Computed values

bare zinc-blende ZnS(110), etch step *SH + *SH → *S + H2S(g) (H2S forming from SH and a neighbouring SH; once the site has reacted with 2 HF), surface area of 1.22 nm² per cell
functional: ωB97M-V//r²SCAN+rVV10
remark: not checked against measurements
desorption energy of the volatile product: 0.66 eV

aqueous cleavage of the B-N bond of B(NH<sub>2</sub>)<sub>2</sub>-NHB(NH<sub>2</sub>)<sub>2</sub> (a cluster model of boron nitride) by water, microsolvated by 3 additional waters, in pure water, associative channel
functional: LC-ωPBE-D3(BJ)/SMD//B3LYP-D4
remark: this method missed its lab check; in ωB97M-V/SMD it lies below a neighboring minimum, so is no barrier from that side
relative Gibbs energy of TS2 (hydrogen transfer, 25 °C, separated reactants as zero): 36.5 kJ/mol
ΔG(separated reactants → H-transfer TS3) at 25 °C: 33.4 kJ/mol

wurtzite BeO in P63mc, Fe on Be's site, in the growth that favours it most, with chemical potentials relative to the elements of 0 eV for Fe and -3.06 eV for Be
functional: r²SCAN with HSE06 band edges
remark: a lower state may be missing; the defect may not keep this charge in a larger cell; an unsure finite-size correction; not checked against measurements
E<sub>f</sub>(q = +3, E<sub>F</sub> = E<sub>VBM</sub>): -1.86 eV

Hf(CH3)2(NH3)Cp2 adsorbed on Hf/N-terminated HfN(100)
functional: rev-vdW-DF2
remark: an adsorbate's ring lies on the surface, and has nearly left its metal
d<sub>min</sub>(Hf–N), adsorbate Hf to surface N: 2.15 Å
minimum Hf(ads)-Hf(surf) bond distance: 3.08 Å
d<sub>min</sub>(C–Hf), adsorbate C to surface Hf: 2.35 Å
d<sub>min</sub>(H–Hf), adsorbate H to surface Hf: 2.31 Å
longest Hf-C bond length in the adsorbate: 2.62 Å
longest intra-adsorbate C-C bond length: 1.50 Å

Re in P6<sub>3</sub>/mmc, Hf impurity
functional: RPBE on r²SCAN geometries
remark: the same calculation in r2SCAN missed its lab check on differences between solutes
equilibrium activation energy for diffusion by the vacancy mechanism, relative to its most stable site: 4.23 eV

initially clean rutile GeO<sub>2</sub>(110) with 0.9 adsorbed HBr molecules per nm², surface area of 1.07 nm² per cell
functional: rev-vdW-DF2//r²SCAN+rVV10
remark: sensitive to the slab's thickness
modification-induced vacuum level shift, measured against the potential deep inside the slab: -0.15 eV

single W adatom on α-cristobalite SiO2(101) with 4.9 Si-H per nm², no reaction with the surface
functional: HSE06+D3(BJ)//r²SCAN+rVV10
remark: the same calculation in r2SCAN+rVV10 missed its lab check; rests on an intact structure that is metastable against reacting with the surface
binding energy relative to the free atom (positive = bound): 0.52 eV

amorphous Si<sub>3</sub>N<sub>4</sub> with surface concentrations [F] = 4.3 nm⁻² and [NH] = 4.3 nm⁻², etch step (*N)2(*NH)SiF + H2O(g) → (*N)(*NH)SiF(OH) + *NH (H2O breaking the Si-N back bond (to *N)), at the Si atom initially bonded to one F (1.59 Å) and three N (1.69, 1.80, 1.84 Å), 1.84 Å bond cleaved, 1.16 nm² surface cell
functional: RPBE//r²SCAN+rVV10
remark: r2SCAN+rVV10 missed its lab check on barriers; its edge-sharing tetrahedra may be unusually reactive; one patch of a glass that a learned potential made; one site of one small amorphous model; the surface is metastable, as it has a lower form
E<sub>a</sub> (from the adsorbed state): 1.44 eV
relative TS energy (separated reactants = 0): 1.25 eV
ΔE‡_rev: 2.61 eV

bromine-doped ZnSe (F-43m) with a dopant concentration of 3.4×10²⁰ atoms/cm³ (1.56% of the selenium replaced), periodic neutral impurities, r2SCAN lattice of the undoped host, spin-orbit coupling neglected
functional: TASK on r²SCAN geometries
remark: not checked against measurements
free-electron count per dopant: 1

O vacancy decorated with two H atoms in amorphous InGaZnO<sub>4</sub> quenched at 3 K/ps, averaged across sites
functional: HSE06 (relaxed in HSE06) + transition-state theory with r²SCAN prefactors
remark: a learned potential made the glass; not checked against measurements; only 4 of 8 sites gave a value; in r2SCAN it would probably ionise first at some sites
log10 k, k in s⁻¹, for the lowest-barrier conversion of two H on metals into one H on metal and one hydroxyl, charge state 0, 100 °C: -3.4
log10 k, k in s⁻¹, for the lowest-barrier conversion of two H on metals into one H on metal and one hydroxyl, charge state 0, 250 °C: 1.3
log10 k, k in s⁻¹, for the lowest-barrier conversion of two H on metals into one H on metal and one hydroxyl, charge state 0, 400 °C: 4.0

gaseous BMe2(dmae), name: (2-dimethylaminoethoxy)dimethylborane
functional: binary-encounter-Bethe (BEB) theory on Hartree-Fock orbitals with an ωB97M-V threshold
remark: not checked against measurements
Maxwellian electron-impact ionization rate coefficient at T<sub>e</sub> = 2 eV: 4.1e-16 m³/s
Maxwellian electron-impact ionization rate coefficient at T<sub>e</sub> = 3 eV: 3.3e-15 m³/s
Maxwellian electron-impact ionization rate coefficient at T<sub>e</sub> = 5 eV: 2.3e-14 m³/s
Maxwellian electron-impact ionization rate coefficient at T<sub>e</sub> = 10 eV: 1.3e-13 m³/s

aluminum-doped HfO<sub>2</sub> in the polar Pca2_1 phase, Al on 12.5% of cation sites with compensating V_O on 3.12% of O sites, on a (111) polar-phase template at 0% epitaxial strain, in its own energetically favored orientation, one Hf<sub>28</sub>Al<sub>4</sub>O<sub>62</sub> quasirandom configuration
functional: r²SCAN+rVV10
remark: not checked against measurements
calculated energy gap (counting any defect levels): 4.35 eV